Simulation summary

[rev-vdW-DF2] Ru(101̄0) with subsurface interstitial H, the most weakly bound atom of an adsorbed layer of 14.4 H atoms/nm² (10 per cell), with the others left on the surface, most stable site 2.15 to 4.3 Å deep (remark: this method missed its lab check on pure metals): energy relative to adsorbed H = 0.73 eV
[rev-vdW-DF2] interstitial H in the subsurface of Si-terminated Mo₃Si(110), the most weakly bound atom of an adsorbed layer of 10.3 H atoms/nm² (7 per cell), with the others left on the surface, most stable site up to 2.15 Å deep (remark: this method missed its lab check on pure metals): energy relative to adsorbed H = 0.62 eV
[rev-vdW-DF2] Pt(111) with subsurface interstitial H, the most weakly bound atom of an adsorbed layer of 10.6 H atoms/nm² (5 per cell), with the others left on the surface, most stable site 2.15 to 4.3 Å deep (remark: this method missed its lab check on pure metals): energy relative to adsorbed H = 0.91 eV